Simulation summary

compound	symmetry	system	method	result
Co3GaAl2	I4/mmm	I4/mmm order with 67% unlike pairs	r²SCAN	density 7.355 g/cm³; mean distance to the nearest neighbour 2.448 Å; lattice constant a 3.999 Å; lattice constant c 16.97 Å
tetragonal Al4SnSiS2	I-4, No. 82	-	HSE	density 2.865 g/cm³; mean distance to the nearest neighbour 2.444 Å; lattice constant a 5.669 Å; lattice constant c 11.50 Å; mean distance from the S site to its 4 nearest neighbours 2.431 Å
tetragonal ordered InSb0.2As0.8	I4/mmm, No. 139	-	r²SCAN	density 6.867 g/cm³; mean distance to the nearest neighbour 2.825 Å; lattice constant a 4.083 Å; lattice constant c 28.89 Å; mean distance from the Sb site to its 6 nearest neighbours 2.937 Å
tetragonal MgCoPb	P4/nmm, No. 129	-	GGA-PBEsol	density 8.663 g/cm³; mean distance to the nearest neighbour 2.673 Å; lattice constant a 4.198 Å; lattice constant c 6.319 Å; mean distance from the Pb site to its 4 nearest neighbours 2.669 Å